According to r2SCAN, CuPt₂Al (space group P3m1) (at 10 GPa) has a N(E) within ~0.2 eV of EF of 0.416 states/eV per atom and an average vF of 6.145 10⁵ m/s. According to r2SCAN+rVV10, HfZr2TiSi4 (space group Pmm2) has a N(E) within ~0.2 eV of EF of 0.389 states/eV per atom. At the rev-vdW-DF2 level, ordered In₀.₇₅Ga₀.₂₅Se (space group Cmmm) (uniaxial strain ∥ [001]: -1.5%) shows a N(E) within ~0.2 eV of EF of 0.366 states/eV per atom. At the optB86b-vdW level, CrB₄ (space group Immm) shows a N(E) within ~0.2 eV of EF of 0.103 states/eV per atom. According to r2SCAN, hcp Y (space group P6₃/mmc) (at 3 GPa) has a N(E) within ~0.2 eV of EF of 1.768 states/eV per atom. At the WC level, CoNiAl2 (space group P2/m) (+1.5% biaxial strain in the (010) plane, other dimensions held) shows a N(E) within ~0.2 eV of EF of 0.710 states/eV per atom, an average vF of 3.346 10⁵ m/s, a spin polarisation in the vicinity of the Fermi level of -36.87 % and a maximum spin magnetic moment on a single atom of 0.730 μB. At the r2SCAN+D3(BJ) level, In (space group I4̄3d) (remark: doubtful: the k-mesh, or the interpolation on it, may be too coarse) shows a N(E) within ~0.2 eV of EF of 0.478 states/eV per atom. At the PBEsol level, TiCoCuAl (space group P4mm) (uniaxial strain ∥ [100]: +0.5%) shows a N(E) within ~0.2 eV of EF of 0.705 states/eV per atom, an average vF of 3.016 10⁵ m/s, an energy relative to the unstrained structure of 0.178 meV per atom and a tension-positive uniaxial stress of 0.782 GPa.